Computed values

crystal	symmetry	theory	result
Sc4MgC2Sb	P-6m2	r²SCAN	magnetization M 0.00 μ_B/atom
PtRhMg<sub>2</sub>	#123	r²SCAN	absorption cross section per unit volume of a small sphere in water from 400 to 700 nm 23 μm²/μm³; absorption cross section per unit volume of a small sphere in water from 700 to 1350 nm 4.2 μm²/μm³
AlZn<sub>2</sub>Y<sub>3</sub>	#123	r²SCAN	R at λ = 450 nm 53 %; R at λ = 550 nm 54 %; R at λ = 633 nm 55 %; R at λ = 650 nm 55 %
Zn<sub>4</sub>CuSr<sub>2</sub>Ge<sub>3</sub>	#115	r²SCAN	mean Bader atomic volume of strontium 18.6 Å^3; mean Bader atomic volume of copper 17.9 Å^3; mean Bader atomic volume of zinc 16.8 Å^3; mean Bader atomic volume of germanium 24.3 Å^3
RbPdRhF6	Imma	r²SCAN	formation energy -1.98 eV/atom
platinum digermanide	#14	r²SCAN	N(E<sub>F</sub>) including spin-orbit coupling 0.41 per eV per atom
V<sub>4</sub>SiTe<sub>8</sub>	#216	HSE	computed electronic band gap 0.00 eV
Ga<sub>3</sub>CoZr<sub>2</sub>	#194	r²SCAN	magnetic moment on the zirconium atom 0.44 μ_B; magnetic moment on the cobalt atom 1.39 μ_B; magnetic moment on the gallium atom -0.04 μ_B
Cu<sub>10</sub>Ni<sub>2</sub>La	#69	r²SCAN	absorptive part of the interband relative permittivity at 0.5 eV 101; absorptive part of the interband relative permittivity at 0.75 eV 58; absorptive part of the interband relative permittivity at 1 eV 43; absorptive part of the interband relative permittivity at 1.25 eV 33; absorptive part of the interband relative permittivity at 1.5 eV 26; absorptive part of the interband relative permittivity at 2 eV 18
Sc<sub>4</sub>C<sub>2</sub>F<sub>3</sub>	#164	r2SCAN+rVV10	Sc 3d partial density of states at the Fermi level per eV per Sc atom 0.58; C 2p partial density of states at the Fermi level per eV per C atom 0.047; F 2p partial density of states at the Fermi level per eV per F atom 0.032
Sn<sub>7</sub>Ag<sub>4</sub>Ca<sub>3</sub>	#12	r²SCAN	average partial charge on calcium by Bader partitioning 1.41 e; average partial charge on silver by Bader partitioning -0.55 e; average partial charge on tin by Bader partitioning -0.29 e
Ru<sub>2</sub>Gd<sub>5</sub>O<sub>12</sub>	#12	r²SCAN	E(VB) − E(VB−1) in the spin channel of the valence-band maximum 0.15 eV
CuCs<sub>2</sub>I<sub>2</sub>Cl<sub>4</sub>	#139	r2SCAN+rVV10	width of the fully spin-polarized energy window below the VBM 0.25 eV; absolute difference between majority- and minority-spin CBM energies 0.03 eV
Sn<sub>5</sub>In	#2	r²SCAN	In 5s partial density of states at the Fermi level per eV per In atom 0.084; In 5p partial density of states at the Fermi level per eV per In atom 0.29; Sn 5s partial density of states at the Fermi level per eV per Sn atom 0.072; Sn 5p partial density of states at the Fermi level per eV per Sn atom 0.37
yttrium sulphate	#60	r²SCAN	nearest-neighbour bond length d(S–O) 1.47 Å; nearest-neighbour bond length d(Y–O) 2.22 Å
Cd<sub>3</sub>AgCa<sub>4</sub>	#166	r²SCAN	ω<sub>p</sub> 5.07 eV; √⟨v_F²⟩ 6.88 ×10⁵ m/s; bulk resistivity × electron mean free path 14.5 ×10⁻¹⁶ Ω m²; ω<sub>p</sub>,min 5.01 eV; largest principal plasma frequency 5.19 eV; ρ × λ (best axis) 14.5 ×10⁻¹⁶ Ω m²
Mg14GaSi	P-6m2	r²SCAN	CIELAB lightness 94; a* 0.00; b* value 0.00; CIELAB chroma C* 0.00
TiInAgS<sub>3</sub>	#63	r²SCAN	average partial charge on silver by Bader partitioning 0.22 e; average partial charge on indium by Bader partitioning 0.90 e; average partial charge on titanium by Bader partitioning 1.87 e; average partial charge on sulfur by Bader partitioning -1.00 e
ordered Hf<sub>0.5</sub>Ti<sub>0.5</sub>N	#123	r²SCAN	bulk modulus B<sub>0</sub> 283 GPa
AlRhCa	#57	r²SCAN	formation energy -0.72 eV/atom
Sn<sub>2</sub>PtY	#63	r²SCAN	mean Bader atomic volume of yttrium 17.8 Å^3; mean Bader atomic volume of platinum 27.1 Å^3; mean Bader atomic volume of tin 24.9 Å^3
PtRh<sub>3</sub>	#221	r²SCAN	ε′(633 nm) -32; absorptive part ε<sub>2</sub> of the complex permittivity for 633 nm light 30
Na<sub>2</sub>FrAsS<sub>4</sub>	#121	r2SCAN+rVV10	formation energy -0.94 eV/atom
GaCu	#12	r²SCAN	nearest-neighbour bond length d(Cu–Ga) 2.46 Å